First-principles data

With r2SCAN, we obtain for Ga2ZnMg8 (0 0 1) in #12 (Mg termination above Ga) a workfunction of 3.6 eV.
Calculations on a neutral Bi monovacancy (V_Bi) in graţianite (MnBi2S4) (Bi-rich chemical potentials, position 4i, (x, y, z) = (0.22, 0, 0.37)) with r2SCAN yield a ΔE_f of 2.3 eV.